Computed values

rev-vdW-DF2//r2SCAN+rVV10 gives the removal of one surface atom as RuCl4(g) on RuAl (110) surface, bare before adsorption, with 16.0 × 10¹⁴ Cl atoms/cm² adsorbed (1.00 nm² cell) (remark: not checked against measurements; a rebuilt layer, which a real surface needn't reach; an upper bound; r2SCAN+rVV10's magnetism here may be an artefact) a removal energy at the easiest site found, with any ligands taken from the surface of 6.14 eV.

r2SCAN molecular dynamics gives one impact of a neutral 50 eV Ar atom on reconstructed bare β-Si3N4(0001) (incident along the normal, aimed at a point 0.1 Å from the highest atom, which is N, on a line that passes 0.10 Å from N at the top and 1.47 Å from Si 0.6 Å below the top, slab at 0 K, depths below the host's highest atom, negative above it) (remark: the slab is thin for this impact; one trajectory, not a mean) an instantaneous depth of the bombarding particle 39 fs into the trajectory of 0.49 angstrom, an instantaneous depth of the bombarding particle 92.3 fs into the trajectory of 1.25 angstrom, an instantaneous depth of the bombarding particle 137 fs into the trajectory of 0.44 angstrom, an instantaneous depth of the bombarding particle 185.2 fs into the trajectory of -1.36 angstrom and an instantaneous depth of the bombarding particle 216.2 fs into the trajectory of -2.63 angstrom.

HSE06 hybrid DFT predicts that the vacancy-Sc pair (Vac_Al–Sc_Al) in Al1 N1 (charge -2, spin 1/2, about C1 symmetry, nucleus: Al with 4 N at 1.87 to 1.90 Å, 1.87 Å from the atom with the most spin, the lower in isotropic coupling's size of 2 such) (remark: the isotropic part lacks core polarization) has an aluminum-27 A-tensor principal value closest to zero of -27.1 MHz, an intermediate-magnitude principal value of the ²⁷Al hyperfine tensor of -30.2 MHz and an aluminum-27 A-tensor principal value with the largest magnitude of -30.7 MHz.

PBEsol on r2SCAN+rVV10 geometries predicts that a rutile cell of 24 TiO2 formula units with 2 Ti replaced with In and 1 O atom removed (lowest arrangement found, stress-free, space group P1, the ideal rutile cell's axes a ≤ b) (remark: not checked against measurements; the rutile cell can't hold a distortion that may lower it) has a site-averaged aa component of the Ti Born effective charge tensor of 5.83 e, an average Born effective charge of Ti along the b axis of 5.78 e, a site-averaged BEC of Ti along c of 7.09 e, a site-averaged aa component of the In Born effective charge tensor of 3.70 e, an average Born effective charge of In along the b axis of 3.83 e and a site-averaged BEC of In along c of 4.01 e.